Simulation summary

rev-vdW-DF2 run on Na2SnGeF6 (Pm, monoclinic) finished: density = 3.56 g/cm³, energy above competing phases = 46 meV/atom
r2SCAN meta-GGA run on Ti2Ta3C3Br (P-3m1) finished: formation energy = -0.91 eV per atom